Te on the S sublattice in 2D Janus WSSe (2H, free-standing monolayer) was studied in rev-vdW-DF2, where its charge state with the lowest formation energy at midgap E_F equals 0.00 e.
P_O in free-standing monolayer BiOCl was studied in rev-vdW-DF2 (remark: a further charge may be stable), where its charge state with the lowest formation energy at midgap E_F equals 2 e.
Ru_W–H_ad defect pair in a free-standing trigonal-prismatic (2H) WSe2 monolayer was studied in DFT-HSE06, where its charge state with the lowest formation energy at midgap E_F equals 0.00 e, its highest stable charge state equals 1 e and its most negative stable charge state equals -1 e.
Within dielectric-dependent range-separated hybrid r²SCAN, an interstitial H atom located within the sheet of suspended monolayer GaSe is found to have a charge state with the lowest formation energy at midgap E_F of 1 e, a highest stable charge state of 1 e and a most negative stable charge state of -1 e.
Within rev-vdW-DF2, a freestanding β-phase ZrNCl monolayer with one Cl atom replaced by P (remark: a further charge may be stable) is found to have a charge state with the lowest formation energy at midgap E_F of 0.00 e.
Within rev-vdW-DF2, Ti adatom on free-standing monolayer TiS3 is found to have a charge state with the lowest formation energy at midgap E_F of 1 e.
an adjacent Nb-on-Mo and O-on-Se substitution pair in suspended monolayer 2H-MoSe2 was studied in dielectric-dependent range-separated hybrid r²SCAN, where its charge state with the lowest formation energy at midgap E_F equals -1 e, its highest stable charge state equals 0.00 e and its most negative stable charge state equals -1 e.
Ta on Mo's site in free-standing monolayer MoS2 (2H) under 2% biaxial compression was studied in dielectric-dependent range-separated hybrid r²SCAN (remark: a charge is only barely stable), where its charge state with the lowest formation energy at midgap E_F equals -1 e, its highest stable charge state equals 1 e and its most negative stable charge state equals -1 e.
Within dielectric-dependent range-separated hybrid r²SCAN, Si-for-Ge substitution in suspended single-layer GeSe with puckered (phosphorene-like) structure is found to have a charge state with the lowest formation energy at midgap E_F of 0.00 e, a highest stable charge state of 1 e and a most negative stable charge state of -2 e.
Within r²SCAN+rVV10, Nb_In in free-standing monolayer InSe is found to have a charge state with the lowest formation energy at midgap E_F of 0.00 e.
P on S's site in free-standing monolayer WS2 (2H) under 2% biaxial tension was studied in r²SCAN+rVV10, where its charge state with the lowest formation energy at midgap E_F equals -1 e.
Within dielectric-dependent range-separated hybrid r²SCAN, Ni adatom on free-standing monolayer GaTe (remark: a further charge may be stable) is found to have a charge state with the lowest formation energy at midgap E_F of 0.00 e, a highest stable charge state of 1 e and a most negative stable charge state of -1 e.